Simulation summary

InGaB2N4 (I-42m) (at 4.5 GPa) was studied in HLE17, where its calculated bandgap energy equals 2.38 eV.
Within evGW0@r2SCAN, BaScLiSSe2 (Cmcm) (+2% biaxial strain in the (100) plane) is found to have a calculated bandgap energy of 2.94 eV.
Within r²SCAN, Sc6Ag4AlIn (I4/mmm) is found to have a calculated bandgap energy of 0.00 eV.
LaNiAuGa (R3m) was studied in M11-L, where its calculated bandgap energy equals 0.00 eV.
CsRbF2 (P4/mmm) was studied in HSE, where its calculated bandgap energy equals 8.21 eV.
PtCl3I (C2/m) was studied in rVV10, where its calculated bandgap energy equals 0.40 eV.
Within HISS, TaNbBi2 (Pmm2) (-2% biaxial strain in the (010) plane) is found to have a calculated bandgap energy of 0.00 eV.
RuNiP (F-43m) was studied in PBEsol+DMFT, where its calculated bandgap energy equals 0.00 eV.
MnRh2Ga (Fm-3m) (+1.5% uniaxial strain along [001]) was studied in LDA+SOC, where its calculated bandgap energy equals 0.00 eV.
ZnGa2S2Te2 (P1) was studied in GGA-PBEsol, where its calculated bandgap energy equals 1.39 eV.
TaW4 (R-3m) (+2% biaxial strain in the (11-20) plane) was studied in HSE, where its calculated bandgap energy equals 0.00 eV.
Within optB88-vdW, Ca3Y2LuRh6 (Cmmm) is found to have a calculated bandgap energy of 0.00 eV.